We ran r²SCAN on HSE06 geometries on the B–Sc complex (B_C–Sc_Si) in 4H-carborundum [P63mc, No. 186] (4H polytype, charge -1, spin 1/2, on the hexagonal site of C and the quasi-cubic site of Si, about Cs symmetry, nucleus: Si with 4 C at 1.88 to 1.89 Å, 3.28 Å from the atom with the most spin) (remark: the isotropic part lacks core polarization) and found that its ²⁹Si isotropic hyperfine coupling constant is -14.4 MHz and its A_dip(²⁹Si) (A∥ = A_iso + 2A_dip) is -0.80 MHz.

When the Zn–Cr complex (Zn_Si–Cr_i) in diamond cubic elemental silicon [Fd-3m, No. 227] (charge -1, spin 5/2, about C3v symmetry, nucleus: Si with 4 Si at 2.36 Å, 4.53 Å from the atom with the most spin, mean of 3 alike) is calculated with r²SCAN on HSE06 geometries (remark: the isotropic part lacks core polarization), the ²⁹Si isotropic hyperfine coupling constant is -4.62 MHz and the A_dip(²⁹Si) (A∥ = A_iso + 2A_dip) is -0.12 MHz.